Simulation summary

Ti2WAl in P4/mmm, #123 | MS2 (remark: doubtful: it includes the strain energy of another functional's geometry) | energy of formation -0.26 eV/atom
ordered Mg0.5Hg0.5Te in Amm2, #38 | r²SCAN | energy of formation -0.55 eV/atom
In6N5P in P31m, #157 | r²SCAN | energy of formation -0.08 eV/atom
AgMgSn in I4mm, #107 | PBEsol | energy of formation -0.12 eV/atom
Hf2WPt in Fm-3m, #225 | r²SCAN | energy of formation -0.51 eV/atom
WIrO4 in Cmmm, #65 | TPSS (remark: doubtful: it includes the strain energy of another functional's geometry) | energy of formation -1.31 eV/atom
AgPdAu6 in I4/mmm, #139 | LDA (remark: doubtful: it includes the strain energy of another functional's geometry) | energy of formation -0.03 eV/atom
CrB-type NiB | TM | energy of formation -0.32 eV/atom; vs experimental value: formation enthalpy -46.4 kJ/mol, or -0.24 eV/atom (orthorhombic, 298 K)
LaCu2Al3 in P6/mmm | LDA | energy of formation -0.46 eV/atom
ordered Ga0.25Al0.25In0.5As0.5P0.25Sb0.25 in Pm, #6 | HSE06 | energy of formation -0.34 eV/atom
Mg2NH in R-3m, #166 | SCAN | energy of formation -0.69 eV/atom
InGaSb2 in P-4m2 | HSE06 | energy of formation -0.22 eV/atom
NbMoSeTe3 in P3m1, #156 | rVV10 | energy of formation -0.38 eV/atom
As4Te3 in R-3m | HSE06 | energy of formation 0.06 eV/atom
Sr3In4 in Immm, #71 | r²SCAN | energy of formation -0.56 eV/atom
SrCuGe2 in R-3m, #166 | r2SCAN+rVV10 (remark: doubtful: it includes the strain energy of another functional's geometry) | energy of formation -0.37 eV/atom
IrPdGe4 in P4/mmm, #123 | HSE06 | energy of formation -0.29 eV/atom
Sr2CaO2ClBr in I4mm | HSE06 (remark: doubtful: it includes the strain energy of another functional's geometry) | energy of formation -2.65 eV/atom
Al7PAs5Sb in R3m, #160 | PBEsol | energy of formation -0.39 eV/atom
YZrIn4 in F-43m | RPA@r2SCAN | energy of formation -0.28 eV/atom
In3GaS4Te2 in Cm | optPBE-vdW | energy of formation -0.57 eV/atom
PbHgS2 in C2/m | r2SCAN+rVV10 | energy of formation -0.43 eV/atom
CaNi4GeP2 in P4/mmm, #123 | HSE06 | energy of formation -0.62 eV/atom
TaWCr2 in Fm-3m, #225 | LDA | energy of formation -0.03 eV/atom